Computed values

## monoclinic HfO2, W_{Hf}-Mg_{Hf} pair, charge +1, spin 1/2, about C1 symmetry, nucleus: Hf with 7 O at 2.03 to 2.21 Å, 2.17 Å from the atom with the most spin
DD-PBE0 on HSE06 geometries results
remark: this charge is never the stable one; the isotropic part lacks core polarization
isotropic ¹⁷⁷Hf hyperfine coupling a: -18.3 MHz
axial ¹⁷⁷Hf hyperfine coupling b (A∥ = a + 2b): -0.84 MHz